Calculated properties

1. Q³ α-cristobalite SiO2(101) surface (4.9 SiOH nm⁻²), band of the Zr-O stretch of OH bonded to Zr (the higher in wavenumber of 2 such; one mode per cell) at the reacting site before the step Zr-O-H* + Hf(NMe2)4 → Zr-O-Hf(NMe2)3* + HNMe2 (earlier: ZrCl4 binds at O-H and loses Cl as HCl, then H2O replaces the grafted group's Cl with OH, releasing HCl (three times)), 1.6 nm² cell: r²SCAN+rVV10 mean length of the stretching bonds 1.920 Å, Cartesian force constant between the bond's two atoms (along the bond) 23.3 eV/Å²